Simulation summary

According to r2SCAN+rVV10, P in place of N at the 180° domain wall on (10-10) in wurtzite AlN (the zigzag inversion boundary IDB*, charge 0, one defect per 185 Å² of wall) has a shortest bond length of P at its most favorable position at the domain wall of 2.18 Å, a Q_B(P), lowest-energy site at the wall of -2.37 e, a minimum P bond length in the lower-energy domain of 2.18 Å and a Q_B(P), lower-energy domain of -2.37 e.